Computed values

compound	symmetry	method	result	expt.
Li4YAs2	R-3m	r²SCAN, harmonic	min. optical phonon freq. at Γ (DFT-r2SCAN, neg. if imag.) 113 1/cm; highest zone-centre mode frequency from r²SCAN, neglecting LO–TO splitting 481 1/cm; lowest cell-doubling phonon frequency (r2SCAN, negative if imaginary) 55 1/cm; max. imag. phonon freq. (r2SCAN, listed as negative, 0 if none) 0 1/cm; highest phonon frequency calculated with r2SCAN 490 1/cm; r²SCAN mean phonon frequency 258 1/cm	-
struvite-type TlMgAsO4·6H2O	-	r²SCAN+rVV10	mean atomic volume 9.6 Å³/atom	-
kesterite Ag2ZnSnTe4	-	r²SCAN with the gap of HSE06, with independent particles	largest principal static electronic refractive index n(0) 3.19; Wemple–DiDomenico oscillator energy 2.5 eV	-
α-zinc(II) chloride	-	DFT (r2SCAN)	bulk modulus B0 10 GPa	ZnCl2 (phase not stated): bulk modulus = 15.1 GPa (low-pressure phase)